formula & symmetry & method & remark & magnetic moment [μB/atom] \\
\hline
YCdAsSe & P-3 & r²SCAN+rVV10 & - & 0.00 \\
Zn3Be8SiTe12 & P1 & r²SCANh & - & 0.00 \\
Cs3Pb4CuF12 & Immm & hybrid DFT (HSE06) & - & 0.00 \\
KSc27As24Te6 & P31m & r²SCAN+rVV10 & - & 0.00 \\
Er2NiRuSn2SiTe & P4/nmm & DFT (r2SCAN) & 4f moments left out & 0.00 \\
RhIr2S4 & C2/m & r²SCAN+rVV10 & - & 0.00 \\
Cu2VBr5 & Cm & DFT (r2SCAN) & - & 0.25 \\
half-Heusler MgPtSb & F-43m & DFT (r2SCAN) & - & 0.00 \\
TaWTe4 & Pmn21 & r²SCAN+rVV10 & - & 0.00 \\
SrAgAsS3 & P213 & DFT (r2SCAN) & - & 0.00 \\
Cu2TeSe2 & C2 & r²SCAN+rVV10 & - & 0.00 \\
ScHf6TaGe16 & C2 & DFT (r2SCAN) & - & 0.00 \\
Lu7Zr8N16 & R-3m & DFT-PBEsol & - & 0.00 \\
Cu11ZnGa4 & Pm-3m & DFT (r2SCAN) & - & 0.00 \\
LaMgBi & P4/nmm & r²SCAN+rVV10 & - & 0.00 \\
NaLaRuH6 & F-43m & DFT (r2SCAN) & - & 0.00 \\